Computed values

When Li2PbO3 (space group C2/c) is calculated with HSE, the computed least direct gap is 2.48 eV.
We ran r2SCAN+rVV10 with independent particles and HSE06's gap, where absorption reaches 1 per μm on KLu2AuO4 (potassium lutetium gold oxide) (space group #164) (gap: HSE06, wavelength: 589, thickness: 500) and found that its photon energy at which absorption reaches 1 per μm is 3.66 eV.
When Ba5Mn2O7 (barium manganese oxide) (space group #2) is calculated with r2SCAN+U, the net moment is 0.00 μB per atom.
We ran r²SCAN on La3GdO6 (lanthanum gadolinium oxide) (space group #156) and found that its largest atomic moment is 6.85 μB, its magnetisation is 0.00 T and its lead of parallel spins over the best other order is -1 meV per magnetic atom.